Simulation summary

1. Ga₃Mg₂Zn₅ (Ibam): r2SCAN meta-GGA atomic volume 17.1 A^3/atom
2. GaPt₃Zn₂ (P3̄m1): r2SCAN meta-GGA Pt 5d orbital occupancy per atom 9.2, occupied Pt 5d band center relative to the Fermi level -3.73 eV, Zn 3d orbital occupancy per atom 10, occupied Zn 3d band center relative to the Fermi level -7.75 eV, Ga 4s orbital occupancy per atom 1.2, occupied Ga 4s band center relative to the Fermi level -8.19 eV
3. AlBiCl₄Se (I4̄): r2SCAN+rVV10 incompressibility 18 GPa
4. Pd₃SiY (P4mm): r2SCAN meta-GGA bare Drude plasma energy 5.01 eV, smallest principal Drude plasma energy ħω_p 4.61 eV, lowest-energy plasmon 13.40 eV, plasmonic quality factor −ε_1/ε_2 at 633 nm 0.48, solar absorptance of an opaque sample 36 %, light transmittance τ_v of a 10 nm layer 31 %